formula  space group  case  measured  theory  remark  result
orthorhombic Al1 Cu1 S2  C222  -  Al1 Cu1 S2 (chalcopyrite, I-42d): density = 3.47 g/cm³  r2SCAN  -  calculated density 3.44 g/cm3; cohesion energy 4.20 eV per atom
tetragonal Ge1 O2 Si2  P4_2/mnm  -  -  r2SCAN  -  volume per atom 18.0 Å^3/atom
monoclinic Au2 Sn1  C2/m  without spin polarization  -  r2SCAN  -  calculated density 13.28 g/cm3; cohesion energy 3.44 eV per atom; electronic density of states at the Fermi level N(EF) 0.305 per eV per atom
tetragonal Co3 Ga2  P4/mmm  -  -  r2SCAN+rVV10  -  volume per atom 11.5 Å^3/atom
hexagonal K2 Pt1  P6_3/mmc  -  -  r2SCAN+rVV10  -  formation enthalpy 0.03 eV per atom
monoclinic As2 Cu1  P2_1/c  gap: HSE06, wavelength: 589, thickness: 500  -  r2SCAN with independent particles and HSE06's gap  -  difference in optical absorption threshold between polarizations 0.29 eV; absorption coefficient at 589 nm 33.71 per μm; theoretical maximum solar cell efficiency for a film 500 nm thick 28.2 %; high-frequency dielectric constant ε∞ in the independent-particle approximation 16.41
monoclinic O4 Se1 Sn2  Cm  -  -  r2SCAN+rVV10  -  formation enthalpy -1.61 eV per atom
orthorhombic Ga2 O6 Ru1  Pbcn  -  -  HSE06  the magnetic order is undecided  net magnetization 0.00 Bohr magnetons per atom